Simulation summary

Compound, Space group, System, Theory, Remark, Result
Ta2AlC, "P6_3/mmc, no. 194", "Be diffusion via vacancies, on Al's site, paired with a vacancy of Al", r2SCAN, this method missed its lab check; diffusion in real samples may be far faster, activation energy of diffusion with equilibrium vacancies (against bulk Al) 3.70 eV
Al2SbAs, "P-4m2, no. 115", "O interstitial, an ordered alloy", r2SCAN+rVV10 with HSE06 band edges, "not converged with the cell's size; a lower state may be missing; spin-orbit coupling matters here, and is left out", transition level above valence band (0/-1) 0.41 eV; transition level below conduction band (0/-1) 0.92 eV
"third intermediate in the aqueous cleavage of the Si-Si bond of SiHF-Si on an edge of a ten-atom cage cut from silicon and capped with H, as on a (100) face (a cluster model of silicon) by NH2O⁻", -, "3 further explicit waters, etchant at 1 mol/L, associative path; at this point: with the bond broken and a new group on the center", ωB97M-V/SMD//B3LYP-D4, -, intrinsic atomic orbital charge on the central Si 1.31 e; intrinsic atomic orbital charge on the leaving Si -0.42 e
(10-10) surface of AlN with one NH2 group bonded to each outermost aluminum and one hydrogen atom to each outermost nitrogen, -, "band of the N-H stretch of weakly hydrogen-bonded NH bonded to three Al (one mode per cell) at the reacting site before the step N-H* + N-Hf(NH2)3* → (N)2Hf(NH2)2* + NH3 (earlier: HfCl4 binds at N-H and loses Cl as HCl, then NH3 replaces the grafted group's Cl with NH2, releasing HCl (three times)), 0.9 nm² cell", r2SCAN+rVV10, -, harmonic wavenumber 3375 cm-1; harmonic wavenumber with D in place of H 2464 cm-1
gas-phase oxidative addition Ir(EtCp)(CO) + CH3OH → IrH(CH3O)(EtCp)(CO), -, -, transition-state theory with Eckart tunneling on PW6B95-D3(BJ)//ωB97X-D3(BJ), "the same calculation in ωB97M-V missed its lab check on rates; needs a change of spin, so may be far slower; overstated, as the saddle lies below the reactants; may be far slower at low pressure; a path in another spin may be far faster; strong spin-orbit coupling is left out", "log10 of the rate constant in cm³ molecule⁻¹ s⁻¹ (100 °C, singlet path, high-pressure limit) -11.1; log10 of the rate constant in cm³ molecule⁻¹ s⁻¹ (200 °C, singlet path, high-pressure limit) -12.0; log10 of the rate constant in cm³ molecule⁻¹ s⁻¹ (300 °C, singlet path, high-pressure limit) -12.6; log10 of the rate constant in cm³ molecule⁻¹ s⁻¹ (400 °C, singlet path, high-pressure limit) -13.0"
Nb2O5 in the amorphous state, -, "reaction Nb-O + NH3 → Nb-NH2 + H-O of one molecule with one Nb-O bond, at one 2.01 Å bond picked as typical, with the attacked Nb bonded to 5 O, and the leaving O to 3 Nb at angles of 105° and 124° to the bond", rev-vdW-DF2 on r2SCAN+rVV10 geometries, not checked against measurements; a learned potential made the glass; other bonds change too; the search is unsure in glasses with a metal, energy of the molecule beside the bond before it reacts (relative to the free gas and the empty glass) 0.06 eV
a 6-atom Pd cluster on Pt(111), -, lowest flat-lying form, r2SCAN+rVV10, -, shortest Pd-Pd distance within the cluster 2.71 Å; shortest distance to a surface Pt atom 2.62 Å; net Bader charge on the cluster 0.31 e; net Hirshfeld spin moment on the cluster 0.6 μB; adhesion energy against the free cluster frozen in this shape (positive if bound) 14.37 eV
beta-Si3N4, P63/m, "C on Si's site next to C on Si's site, in its lowest form at each charge", r2SCAN, not checked against measurements, "lowest principal value of the elastic dipole (positive if it expands the crystal) (charge -2, Fermi level at the valence band top) -25.7 eV; middle principal value of the elastic dipole (positive if it expands the crystal) (charge -2, Fermi level at the valence band top) -8.7 eV; highest principal value of the elastic dipole (positive if it expands the crystal) (charge -2, Fermi level at the valence band top) 0.8 eV"